compound	symmetry	case	theory	result
Sc2GeO2	I4/mmm, #139	-	DFT-r2SCAN	net magnetic moment μ 0.00 μ_B/atom
calcium tin chloride (Ca2SnCl6)	P-31m, #162	-	r2SCAN+rVV10	G-modulus 12 GPa; Young modulus 32 GPa
Y-Ni-Bi compound Y5Ni2Bi	I4/mcm, #140	-	DFT-r2SCAN	net magnetic moment μ 0.00 μ_B/atom
Fe3Pt4Al	P4/mmm	double counting: fixed, kelvin: 600	r2SCAN+DMFT at 600 K with a fixed double counting, paramagnetic	DMFT-calculated electronic gap of the paramagnet 0.0 eV; largest long-lived local moment along one axis in paramagnetic DMFT 2.63 μB; max. local √⟨m_z²⟩ (DMFT) 2.83 μB